{"compound": "cubic RaCaScPO₆", "space_group": "#216", "method": "PET-MAD-S 1.6 (machine-learned potential)", "lowest optical phonon at the zone centre (negative if imaginary) [cm⁻¹]": 97.23}
{"compound": "monoclinic VZnCd₂In₃", "space_group": "#12", "method": "SevenNet-l3i5 (machine-learned potential)", "lowest optical phonon at the zone centre (negative if imaginary) [cm⁻¹]": -28.54}
{"compound": "orthorhombic ordered Hg₀.₄Zn₀.₆Se₀.₈Te₀.₂", "space_group": "#44", "method": "Stillinger-Weber (force field)", "lowest optical phonon at the zone centre (negative if imaginary) [cm⁻¹]": 39.93}
{"compound": "orthorhombic ordered Cd₀.₂₅Mg₀.₇₅O", "space_group": "#25", "method": "MACE-MPA-0 (machine-learned potential)", "lowest optical phonon at the zone centre (negative if imaginary) [cm⁻¹]": 86.13}
{"compound": "orthorhombic Ag₇Mg", "space_group": "#69", "method": "PET-OMAD-S (machine-learned potential)", "lowest optical phonon at the zone centre (negative if imaginary) [cm⁻¹]": 78.76}
{"compound": "NaCl-type lutetium monobismuthide", "system": "uniaxial strain ε = -1% along [001]", "method": "DFT (PBEsol)", "lowest optical phonon at the zone centre (negative if imaginary) [cm⁻¹]": 119.3}
{"compound": "hexagonal BaNbO₃", "space_group": "#194", "method": "SevenNet-l3i5 (machine-learned potential)", "lowest optical phonon at the zone centre (negative if imaginary) [cm⁻¹]": 55.29}
{"compound": "tetragonal TiMo₅Al₂", "space_group": "#115", "method": "EAM (force field)", "lowest optical phonon at the zone centre (negative if imaginary) [cm⁻¹]": 145.4}
{"compound": "tetragonal Mg₃CoAu₂", "space_group": "#123", "method": "DFT (PBEsol)", "lowest optical phonon at the zone centre (negative if imaginary) [cm⁻¹]": 60.99}
{"compound": "orthorhombic SrGe₂Te₃", "space_group": "#71", "method": "PET-OMat-S (machine-learned potential)", "lowest optical phonon at the zone centre (negative if imaginary) [cm⁻¹]": -97.31}
{"compound": "tetragonal carbon dioxide", "space_group": "#136", "system": "pressure: 4 GPa", "method": "r²SCAN+rVV10", "lowest optical phonon at the zone centre (negative if imaginary) [cm⁻¹]": 149.6}
{"compound": "C12H4N4S3", "space_group": "Pna21", "system": "at 4.5 GPa", "method": "MACE-MPA-0+D3(BJ) (machine-learned potential)", "lowest optical phonon at the zone centre (negative if imaginary) [cm⁻¹]": 27.64}